Calculated properties

When the reaction Ir(MeCp)(cod)* → Ir(MeCp)* + cod* on Ir(211) precovered with 1.1 (MeCp) per nm² (1.82 nm² cell, cod: 1,5-cyclooctadiene) is calculated with rev-vdW-DF2 (remark: this method missed its lab check on clean surfaces' barriers; an adsorbate's ring lies on the surface, and has nearly left its metal; DFT didn't follow the whole path), the ETS − EIS, with the adsorbed reactant as initial state is 0.81 eV.
When W replacing La (WLa) in rhombohedral LaAlO3 is calculated with r²SCAN with HSE06 band edges (remark: spin-orbit coupling matters here, and is left out; less sure for a partly filled d or f shell; r2SCAN misplaces the host's 4f levels; a charge may not be stable; the host's gap may be too narrow), the (2-/-) level relative to the valence band maximum is 5.25 eV and the (2-/-) level's depth below the conduction band minimum is 0.07 eV.
When an O atom (bonded to 1 Ga and 3 Zn; 3.28 Å from the defect) at an O vacancy holding one H (charge -1; as H on metal; the missing O was bonded to 2 Ga and 2 Zn; nearest metals Zn at 1.8 Å, Zn at 2.2 Å, Ga at 2.7 Å, Ga at 3.1 Å and Ga at 3.4 Å) in amorphous oxide with a metal composition of In:Ga:Zn = 1:3:6 is calculated with DFT-r2SCAN (remark: such values missed their lab check; a learned potential made the glass; it may ionize in a larger cell; metals trap two of the electrons, and in HSE06 such forms are almost never as stable as charge +1), the C_Q (e²qQ/h) of ¹⁷O is 3.45 MHz and the ηQ is 0.70.
When the O atom (of those within 4 Å) whose 1s level changes most at an O vacancy (charge 0) in amorphous oxide with a metal composition of In:Ga:Zn = 3:1:1 is calculated with DFT-r2SCAN (remark: such values missed their lab check; a learned potential made the glass; some sites may ionize in a larger cell; some sites aren't minima in HSE06; some sites include a lasting rearrangement of the glass), the mean magnitude of the ¹⁷O quadrupolar coupling constant C_Q over 31 sites is 3.59 MHz, the minimum magnitude of the ¹⁷O quadrupolar coupling constant C_Q over 31 sites is 1.00 MHz, the 31-site maximum of the magnitude of C_Q = eQV_zz/h for O-17 is 6.47 MHz, the 1σ dispersion in the magnitude of C_Q (e²qQ/h) for ¹⁷O over 31 sites is 1.53 MHz, the mean absolute nuclear quadrupole coupling constant C_Q of oxygen-17 across the 3 sites bonded to 2 indium and 1 gallium neighbours is 4.56 MHz and the mean ¹⁷O abs(C_Q), 3 sites bonded to 2 In, 1 Ga and 1 Zn is 3.19 MHz.
We ran r²SCAN ΔSCF on an O atom (of a hydroxyl; neighbours Zn at 2.00 Å (which has 5 O), In at 2.26 Å (6 O), In at 2.33 Å (6 O); H at 0.979 Å; 0.98 Å from the defect) at an O vacancy holding two H (charge +2; as one H on metal and a hydroxyl; the missing O was bonded to 3 In and 1 Ga; nearest metals Ga at 1.8 Å, In at 2.2 Å, In at 2.5 Å, In at 2.8 Å and In at 3.6 Å) in amorphous oxide with a metal composition of In:Ga:Zn = 10:1:1 (remark: a learned potential made the glass; includes a lasting rearrangement of the glass; without the cell's charged background, about 0.2 eV higher per unit of positive charge) and found that its O 1s XPS binding energy shift vs. the mean over O atoms in the defect-free film is 1.50 eV.
We ran DFT-r2SCAN on an O atom (bonded to 4 Zn; 3.23 Å from the defect) at an O vacancy (charge +2; the missing O was bonded to 2 In and 2 Zn; nearest metals Zn at 2.1 Å, In at 2.2 Å, In at 2.6 Å, Zn at 2.8 Å and Zn at 3.1 Å) in amorphous In-Ga-Zn oxide (In:Ga:Zn = 5:1:6) (remark: not checked against measurements; a learned potential made the glass; without the cell's charged background, about 0.2 eV higher per unit of positive charge; with the core hole its sign may differ) and found that its O 1s BE shift (initial state only) vs. mean O BE of the defect-free film is 0.18 eV and its initial-state O 1s core-level binding energy shift relative to the same atom in the defect-free structure is 0.23 eV.
When a vacancy–vacancy defect pair (VIn–VO) in bixbyite In2O3 (on In bonded to 6 O at 2.19 Å on average, magnetization 1 μB per cell at charge +2 and 0 μB per cell at charge +1) is calculated with DD-r²SCAN (remark: one charge is never the lowest (negative U); such values missed their lab check), the vertical absorption energy for exciting an electron from the defect at charge +1 to the conduction band is 2.94 eV.
We ran r²SCAN+rVV10 on rev-vdW-DF2 geometries on an ordered monolayer of the amine C8H19N (R-NH2 → RNH2*, R = octyl) on pristine MgO(100) (surface density 3.25 molecules per nm², 2 in each cell) (remark: this kind of calculation missed its lab check; such changes were mostly too negative) and found that its work function shift relative to the uncoated surface, from the vacuum potential step in the absence of band bending is -1.33 eV.
We ran DFT-r2SCAN on a Ga atom (bonded to 5 O; 3.67 Å from the defect) at interstitial H (charge -1; as a hydroxyl; nearest metals Ga at 2.3 Å, In at 2.5 Å, In at 2.5 Å, In at 2.8 Å and Ga at 3.1 Å) in amorphous InGaO_x (In/Ga = 1/2) (remark: such values missed their lab check; a learned potential made the glass; metals trap two of the electrons, and in HSE06 such forms are almost never as stable as charge +1; includes a lasting rearrangement of the glass) and found that its ⁷¹Ga NMR quadrupolar coupling parameter C_Q is 10.8 MHz and its ηQ is 0.08.
When perovskite SrZrO3 with 1 Bi and 1 Na both substituting for Sr per 8 formula units (lowest in energy of the configurations tested, no applied stress, space group Pm, referred to pseudocubic axes a ≤ b ≤ c) is calculated with DFT (LDA) (remark: not checked against measurements; functionals give different space groups; the cell is polar, so this may be a frozen ferroelectric's response; includes local shifts around the defects), the ionic polarization calculated from formal charges is 5.1 μC/cm².
When a Si atom (bonded to 3 Si at 2.32 to 2.37 Å and 1 Ge at 2.41 Å; 3.9 Å from the defect's centre; 6.3 Å into the Si0.75Ge0.25 from the interface) at a Ge vacancy (charge -2; 6.3 Å into the Si0.75Ge0.25 from the interface) in a stack of SiO2 on Si0.75Ge0.25(001) strained to Si is calculated with DFT-HSE06 (remark: one small model of the interface; the alloy is an ordered stand-in), the silicon partial atomic charge (IAO scheme, ground state) is -0.01 e.
We ran r²SCAN+rVV10 on the etch step (*N)2SiF2 + SF4(g) → (*N)SiF3 + *N(SF3) (SF4 breaking the Si-N back bond; once the site has reacted with 1 HF; the site also has a dative bond to *NH2) on NH2/NH-terminated β-Si3N4(0001) (6.0 NH2/nm², 6.0 NH/nm²) (in-plane cell area of 1.50 nm²) and found that its slab HOMO energy vs. vacuum before the reaction step is -4.59 eV, its slab conduction band minimum (CBM) including surface states, relative to vacuum, before reaction is -0.72 eV, its top of the slab's occupied states relative to vacuum at the end of the step, with any evolved gas removed is -5.38 eV and its E_LUMO − E_vac of the slab (after the step, any gaseous product desorbed) is -2.29 eV.
When a Ta atom (bonded to 5 F, and to O of the surface) of intact adsorbed TaF5 on α-cristobalite SiO2(101) with 2.4 OSiMe3 and 2.4 OH per nm² (coverage 0.61 per nm²) is calculated with r²SCAN ΔSCF on r²SCAN+rVV10 geometries (remark: not checked against measurements; one of several forms of this termination; less sure, as electrons probably drifted into a level that the hole pulls down; less sure for a transition metal in a compound), the ΔEB(Ta 4f7/2) relative to Ta bound to 5 F in TaF5(g) is -2.26 eV and the screening term in ΔEB(Ta 4f7/2) relative to Ta bound to 5 F in TaF5(g) is -1.30 eV.
When Mn on Ga's site next to Zn on Ga's site in wurtzite GaN [P63mc] (charge 0, spin 3/2, about Cs symmetry, nucleus: Mn with 4 N at 1.81 to 1.94 Å, part of the defect and with the most spin) is calculated with PBEsol on HSE06 geometries (remark: transition-metal guests' couplings missed their lab check; the orbital term is left out, and may be large), the A_iso(⁵⁵Mn) is -85.0 MHz and the axial hyperfine constant b(⁵⁵Mn) (A∥ = A_iso + 2b) is -40.6 MHz.
When a single P adatom on monolayer WS2 is calculated with r²SCAN+rVV10, the d_min(adatom–S) at the lowest-energy adsorption site is 2.02 angstrom, the perpendicular height over the clean surface's highest atom, in the most favorable site is 2.01 angstrom, the Bader charge q in the most favorable site is 0.31 e and the unsigned Hirshfeld spin moment of the adatom in its ground-state adsorption site is 0.76 Bohr magnetons.
We ran r²SCAN+rVV10//rev-vdW-DF2 on Si2Cl6 adsorbed on Si-terminated TaSi2(10-12) precovered with 6.5 CH3O per nm² (1.53 nm² cell) (remark: the same calculation in rev-vdW-DF2 missed its lab check on clean surfaces) and found that its binding energy to the surface (negative if bound) is -0.41 eV and its change in adsorption energy relative to the clean surface (positive = weaker binding) is 0.13 eV.
We ran DFT (LDA) on a bilayer of ZrSSe (S-Zr-Se from the bottom) on ZrSSe (Se-Zr-S from the bottom) sliding from AcB CaB to AcB AbC stacking (registry given bottom first, anions in caps) (remark: not checked against measurements) and found that its formation energy of a shear domain wall within the FK model is 0.568 eV/nm, its EDW (tensile wall, FK model) is 0.899 eV/nm and its domain wall (DW) width (tensile type, Frenkel-Kontorova estimate) is 7.73 nm.
We ran r²SCAN + T-matrix and Boltzmann transport on an interstitial N atom (N_i) in wurtzite ZnO [No. 186] (charge state +1, 2 unpaired electrons, free-carrier scattering neglected, defect concentration 1 × 10²⁰ cm⁻³, directionally averaged) (remark: this method missed its lab check on dopants that give free carriers; the defect's scattering is probably a little low; leaves out scattering by the defect's spin or reorientation; rough, as an atom is too loosely held to be harmonic) and found that its LTC at 300 K with the defect modelled as massless and altering only the interatomic force constants is 36.5 W/m·K.
When a single adatom of Mn at a step of type A (square microfacet) on Ti(0001) is calculated with RPBE (remark: the adatom is metastable, as it's lower once it enters or rearranges the surface; functionals disagree on its spin), the energy at the lower step edge relative to the terrace is -0.494 eV.
We ran DFT-HSE06 on P42/nmc-phase Hf0.5Zr0.5O2 whose cation sites are 3.12% Sc and whose anion sites are 1.56% H (no applied stress, one SQS realization with cell contents Zr16Hf15ScO63H) (remark: not checked against measurements) and found that its calculated E_gap (counting any defect levels) is 5.6 eV.
When the reaction Ti(HCOO)* + F* + HCOOH(g) → Ti(HCOO)2* + HF(g) at a top Ti atom (originally bonded to 4 O and 2 F) on fluorinated anatase TiO2(101), with 10.3 F per nm² (1.16 nm² cell) is calculated with RPBE//r²SCAN+rVV10 (remark: not checked against measurements), the reaction energy for uptake of the ligand is 0.71 eV.
We ran HSE06 on r²SCAN geometries on an O atom (bonded to 4 Zn; 3.00 Å from the defect) at an O vacancy (charge 0; the missing O was bonded to 1 Ga and 2 Zn; nearest metals Ga at 1.5 Å, Zn at 1.5 Å, Zn at 1.8 Å, Ga at 3.1 Å and Zn at 3.2 Å) in amorphous GaZnO_x (Ga/Zn = 1/5) (remark: such values missed their lab check; a learned potential made the glass) and found that its C_Q (e²qQ/h) of ¹⁷O is -2.06 MHz.
When an excess oxygen atom in a-TiSi (neglecting quantum-mechanical tunneling, mean for the set of cells) is calculated with r²SCAN + harmonic transition-state theory (remark: not checked against measurements; a site's energy may be too low, if the glass itself settled; a most stable site has a host atom moved to another place, and a lower one may have been missed; for H in metallic glasses such barriers are mostly above the measured ones; a learned potential made the glass; may be off by several orders of magnitude), the log10 of the diffusion coefficient in m²/s at 25 °C is -41.4 and the log10 of the diffusion coefficient in m²/s at 100 °C is -34.4.
We ran DFT-HSE06 on oxygen vacancy with incorporated nitrogen near the interface between amorphous Al2O3 and the amorphous InGaZnO4 beneath it (1.6 Å into the a-InGaZnO4 from interface 2) (remark: one site in one model) and found that its net spin polarization N↑ − N↓ in charge state +3 is 0.00 Bohr magnetons and its d(N–O), shortest bond of the N atom, q = +3 is 1.399 angstrom.